Calculated properties

When thermal ALD of IrAl on Al/Ir-terminated IrAl(110) from Ir(acac)(CO)2, then AlH3(N(CH3)3) (doses: 10 Pa for 2 s then 100 Pa for 10 s, with 5 s purges, acac: acetylacetonate) is calculated with a mean-field microkinetic model on rev-vdW-DF2 (worse than guessing on published processes) (remark: this model missed its lab check; growth from the precursor alone may be false; the model has no sink for the precursor's carbon, so any that stays limits growth; by-products leave only because the model's crowding weakens their binding; the cycles deposit an excess of the co-reactant's metal, with solid Al2O3 favoured; the co-reactant alone keeps depositing its own metal), the net growth per cycle (GPC) of Al at 100 °C is 2.0 atoms/nm², the net growth per cycle (GPC) of Ir at 100 °C is 0.020 atoms/nm², the net growth per cycle (GPC) of Al at 200 °C is 1400 atoms/nm² and the net growth per cycle (GPC) of Ir at 200 °C is 0.00 atoms/nm².
We ran r2SCAN+rVV10 on pseudomorphic Os/Rh(111) (1 monolayer) (remark: the slab's magnetism may be an artefact) and found that its work function, φ is 5.64 eV, its shortest adlayer–Rh(substrate) interatomic distance, first adlayer is 2.62 Å, its net atomic charge from Bader analysis, per first-layer atom is 0.00 e, its absolute Hirshfeld spin moment per atom of the top layer is 0.00 μB and its d-band centre of the outermost atomic layer, referenced to the Fermi energy is -1.75 eV.
When a Sn–F defect pair (Sn(Ga)–Fᵢ) in InGaZnO₄ in P2/m (Ga and Zn ordered in rows, charge +1, spin 1/2, about Cs symmetry, nucleus: Zn with 4 O at 1.96 to 1.99 Å, 3.53 Å from the atom with the most spin, mean of 2 alike) is calculated with PBEsol on HSE06 geometries (remark: the isotropic part lacks core polarization), the isotropic hyperfine coupling constant of ⁶⁷Zn is -8.98 MHz and the axial component (A∥ − A_iso)/2 of the ⁶⁷Zn hyperfine tensor is -1.76 MHz.
When substitutional Au on the Rh site at the 1/2⟨110⟩ 60° dislocation in Rh in Fm-3m (Burgers vector 1/2⟨110⟩, line along ⟨110⟩, glide plane (111), one defect per 8.0 Å of line) is calculated with r2SCAN on PBEsol geometries (remark: this method missed its lab check in other metals), the dislocation binding energy Eb (Eb > 0 means attraction) is 0.47 eV.
When one CH4 molecule in amorphous hydrogenated carbon (a-C:H) containing 36 at.% hydrogen (C₉₆H₅₄ model) (at one cell's lowest site, centred 2.32 Å from the nearest atom of the undisturbed glass, closest contact H to H 1.84 Å) is calculated with rev-vdW-DF2 on r2SCAN+rVV10 geometries (remark: not checked against measurements; the glass is a bond-switching model), the E(host + dissolved gas) − E(host) − E(free gas) is 0.47 eV.
When the transition state of the gas-phase ligand exchange Ni(CH2CHCH2)2 + Zn(C2H5)2 → Ni(CH2CHCH2)(C2H5) + Zn(CH2CHCH2)(C2H5) (singlet path) is calculated with ωB97X-D3(BJ), the incipient Zn–C bond distance is 2.25 Å and the Mayer bond order of the incipient Zn···C bond is 0.49.
We ran r2SCAN+rVV10 on rev-vdW-DF2 geometries on an ordered monolayer of the silanetriol C6H8O3Si (O-H* + R-Si(OH)3 → O-Si(OH)2R* + H2O, R = phenyl) on β-Si₃N₄(0001) with OH at 6.0 × 10¹⁴ cm⁻² and NH at 6.0 × 10¹⁴ cm⁻² (2 molecules per nm², 1 per cell) (remark: not checked against measurements; the silanes aren't cross-linked) and found that its energy change per molecule on reaction of the gas with the uncoated surface (negative if energy is released) is -1.00 eV.
When the reaction Pb* + 2 F* + Al(CH3)3(g) → Pb vacancy + PbF(CH3)(g) + AlF(CH3)2(g) at a top Pb atom (originally bonded to 7 F) on (111) face of β-PbF₂ (1.35 nm² cell) is calculated with RPBE//r2SCAN+rVV10 (remark: r2SCAN+rVV10 missed its lab check on which materials etch; the vacancy's form may be peculiar to r2SCAN+rVV10), the overall reaction energy per removed atom is 2.46 eV.